compound  symmetry  method  result
IrAgRu₁₀Mo₂W₂  Imm2  GGA-PBEsol  volume 14.0 Å³ per atom
NbTe2  P63/mmc  r2SCAN+D3(BJ)  formation energy -0.52 eV per atom